First-principles data

rhombohedral Mn<sub>4</sub>MgS<sub>3</sub>Se<sub>2</sub> in #160 (at the lattice parameters of MgCd<sub>4</sub>S<sub>3</sub>Se<sub>2</sub>) was studied in MACE-MPA-0 (machine-learned potential), where its elastic modulus C<sub>44</sub> equals 15.29 GPa, its Poisson's ratio from the Hill-averaged bulk and shear moduli equals 0.289, its longitudinal sound velocity v<sub>l</sub> (polycrystalline) equals 4.391 km/s, its polycrystalline transverse sound velocity equals 2.394 km/s and its θ<sub>D</sub> from elastic constants equals 264.5 K.